{"compound": "HfRb2TeO6", "space_group": "Fm-3m", "method": "r²SCAN", "r2SCAN band gap before spin-orbit correction [eV]": 2.85}
{"compound": "V2PaScO8", "space_group": "I-4", "method": "r2SCAN shifted to the HSE06 gap", "n(0)": 2.42, "electronic dielectric constant": 5.84, "RI at 589 nm": 2.71, "double refraction at long wavelengths": 0.037, "optical anisotropy Δn (589 nm)": 0.064, "lowest photon energy with direct absorption coefficient α_dir ≥ 1 μm⁻¹ [eV]": 2.34}
{"compound": "BiFrS2", "space_group": "R-3m", "method": "r2SCAN shifted to the HSE06 gap with spin–orbit coupling", "ordinary-ray index of refraction at a wavelength of 589 nm": 3.74, "refractive index for 589 nm light polarised parallel to the c-axis": 3.18}
{"compound": "Sn2ZnPdBa", "space_group": "I-4m2", "method": "r²SCAN", "absolute value of the nuclear quadrupole coupling constant of palladium [MHz]": 18.2, "max. NQR freq. (Pd) [MHz]": 5.46, "principal component of the electric field gradient at the zinc site [×10²¹ V/m²]": -0.99, "η_Q(Zn)": 0.00, "absolute value of the nuclear quadrupole coupling constant of zinc [MHz]": 2.92, "max. NQR freq. (Zn) [MHz]": 0.875}